Simulation summary

Ti2Pt2InBi in I-42d
functional: r²SCAN
pressure derivative of the band gap: 7.7 meV/GPa
calculated hydrostatic deformation potential of the gap (dE_g/dlnV): -1.03 eV
calculated logarithmic volume derivative of the minimum direct bandgap: -1.03 eV
bulk modulus: 135 GPa

KNa2CuO2 in I4mm
functional: r²SCAN
pressure derivative of the band gap: 64.3 meV/GPa
calculated hydrostatic deformation potential of the gap (dE_g/dlnV): -2.81 eV
calculated logarithmic volume derivative of the minimum direct bandgap: -3.31 eV
bulk modulus: 43.7 GPa

RbPbIO6 in P6322
functional: r²SCAN
pressure derivative of the band gap: 45.6 meV/GPa
calculated hydrostatic deformation potential of the gap (dE_g/dlnV): -1.58 eV
calculated logarithmic volume derivative of the minimum direct bandgap: -1.96 eV
bulk modulus: 34.7 GPa

Na3TiP3O9N in P1
functional: r²SCAN+U
pressure derivative of the band gap: 0.3 meV/GPa
calculated hydrostatic deformation potential of the gap (dE_g/dlnV): -0.01 eV
calculated logarithmic volume derivative of the minimum direct bandgap: 0.03 eV
logarithmic volume derivative of the magnetic moment: -0.05
bulk modulus: 48.5 GPa

CaFeTeO6 in P312
functional: r²SCAN+U
pressure derivative of the band gap: -0.2 meV/GPa
calculated hydrostatic deformation potential of the gap (dE_g/dlnV): 0.02 eV
calculated logarithmic volume derivative of the minimum direct bandgap: -0.17 eV
logarithmic volume derivative of the magnetic moment: 0.15
bulk modulus: 97.6 GPa

CaMg5P4 in P-3m1
functional: r²SCAN
pressure derivative of the band gap: -26.5 meV/GPa
calculated hydrostatic deformation potential of the gap (dE_g/dlnV): 1.67 eV
bulk modulus: 63.0 GPa

YAgP2Se6 in P-31c
functional: r²SCAN+rVV10
pressure derivative of the band gap: -65.4 meV/GPa
calculated hydrostatic deformation potential of the gap (dE_g/dlnV): 1.51 eV
calculated logarithmic volume derivative of the minimum direct bandgap: 1.42 eV
bulk modulus: 23.1 GPa

TaSe2 in Pm
functional: r²SCAN+rVV10
pressure derivative of the band gap: -32.3 meV/GPa
calculated hydrostatic deformation potential of the gap (dE_g/dlnV): 1.16 eV
calculated logarithmic volume derivative of the minimum direct bandgap: 0.22 eV
logarithmic volume derivative of the magnetic moment: 0.63
bulk modulus: 35.9 GPa
experimental value: TaSe2 (phase not stated): bulk modulus = 44 GPa

RbNdS2 in R-3m
functional: r²SCAN+rVV10
remark: 4f levels left out
pressure derivative of the band gap: -41.9 meV/GPa
calculated hydrostatic deformation potential of the gap (dE_g/dlnV): 1.88 eV
calculated logarithmic volume derivative of the minimum direct bandgap: 2.23 eV
bulk modulus: 44.9 GPa

Ba2OSe in Pmn21
functional: r²SCAN+rVV10
pressure derivative of the band gap: -31.4 meV/GPa
calculated hydrostatic deformation potential of the gap (dE_g/dlnV): 1.53 eV
calculated logarithmic volume derivative of the minimum direct bandgap: 1.53 eV
bulk modulus: 48.6 GPa

Bi2MgO4 in P42/mbc
functional: r²SCAN
pressure derivative of the band gap: -64.7 meV/GPa
calculated hydrostatic deformation potential of the gap (dE_g/dlnV): 3.53 eV
calculated logarithmic volume derivative of the minimum direct bandgap: 3.53 eV
bulk modulus: 54.6 GPa

Y2Be2SiO7 in P-421m
functional: r²SCAN
pressure derivative of the band gap: 25.0 meV/GPa
calculated hydrostatic deformation potential of the gap (dE_g/dlnV): -4.30 eV
calculated logarithmic volume derivative of the minimum direct bandgap: -3.99 eV
bulk modulus: 172 GPa

CoFeAlO4 in P4122
functional: r²SCAN+U
pressure derivative of the band gap: -12.8 meV/GPa
calculated hydrostatic deformation potential of the gap (dE_g/dlnV): 2.52 eV
calculated logarithmic volume derivative of the minimum direct bandgap: 1.39 eV
logarithmic volume derivative of the magnetic moment: 0.13
bulk modulus: 197 GPa

Ca3Al3TaSi2O14 in P321
functional: r²SCAN
pressure derivative of the band gap: 17.5 meV/GPa
calculated hydrostatic deformation potential of the gap (dE_g/dlnV): -1.96 eV
bulk modulus: 112 GPa

Tl2MnF6 in Fm-3m
functional: r²SCAN+U
pressure derivative of the band gap: -200 meV/GPa
calculated hydrostatic deformation potential of the gap (dE_g/dlnV): 4.86 eV
calculated logarithmic volume derivative of the minimum direct bandgap: 4.82 eV
logarithmic volume derivative of the magnetic moment: 0.04
bulk modulus: 24.4 GPa

K2CoO2 in P21/c
functional: r²SCAN+U
pressure derivative of the band gap: 93.8 meV/GPa
calculated hydrostatic deformation potential of the gap (dE_g/dlnV): -3.22 eV
calculated logarithmic volume derivative of the minimum direct bandgap: -3.22 eV
logarithmic volume derivative of the magnetic moment: 0.08
bulk modulus: 34.3 GPa

Sr7V4Te12O41 in P-1
functional: r²SCAN
pressure derivative of the band gap: -85.3 meV/GPa
calculated hydrostatic deformation potential of the gap (dE_g/dlnV): 3.27 eV
calculated logarithmic volume derivative of the minimum direct bandgap: 3.22 eV
bulk modulus: 38.3 GPa

ZnNi2TeO6 in Pnnm
functional: r²SCAN+U
pressure derivative of the band gap: 20.7 meV/GPa
calculated hydrostatic deformation potential of the gap (dE_g/dlnV): -3.43 eV
calculated logarithmic volume derivative of the minimum direct bandgap: -3.89 eV
logarithmic volume derivative of the magnetic moment: 0.07
bulk modulus: 166 GPa

Gd3RuO7 in Cmcm
functional: r²SCAN
pressure derivative of the band gap: -5.6 meV/GPa
calculated hydrostatic deformation potential of the gap (dE_g/dlnV): 0.80 eV
calculated logarithmic volume derivative of the minimum direct bandgap: 0.78 eV
logarithmic volume derivative of the magnetic moment: 0.03
bulk modulus: 143 GPa

Rb2NaNbS4 in P-1
functional: r²SCAN+rVV10
pressure derivative of the band gap: -52.7 meV/GPa
calculated hydrostatic deformation potential of the gap (dE_g/dlnV): 1.07 eV
calculated logarithmic volume derivative of the minimum direct bandgap: 0.75 eV
bulk modulus: 20.3 GPa

RbK2GdV2O8 in P-3m1
functional: r²SCAN
pressure derivative of the band gap: 6.7 meV/GPa
calculated hydrostatic deformation potential of the gap (dE_g/dlnV): -0.32 eV
calculated logarithmic volume derivative of the minimum direct bandgap: 0.09 eV
logarithmic volume derivative of the magnetic moment: 0.01
bulk modulus: 47.8 GPa

Sr2MgP2 in Ibam
functional: r²SCAN+rVV10
pressure derivative of the band gap: -40.0 meV/GPa
calculated hydrostatic deformation potential of the gap (dE_g/dlnV): 2.00 eV
calculated logarithmic volume derivative of the minimum direct bandgap: 2.00 eV
bulk modulus: 50.1 GPa

Eu2Be2GeO7 in P-421m
functional: r²SCAN
pressure derivative of the band gap: 4.4 meV/GPa
calculated hydrostatic deformation potential of the gap (dE_g/dlnV): -0.68 eV
calculated logarithmic volume derivative of the minimum direct bandgap: -0.76 eV
logarithmic volume derivative of the magnetic moment: 0.13
bulk modulus: 153 GPa

K3CrF6 in Fm-3m
functional: r²SCAN+U
pressure derivative of the band gap: 33.8 meV/GPa
calculated hydrostatic deformation potential of the gap (dE_g/dlnV): -1.48 eV
calculated logarithmic volume derivative of the minimum direct bandgap: -1.48 eV
logarithmic volume derivative of the magnetic moment: 0.03
bulk modulus: 43.9 GPa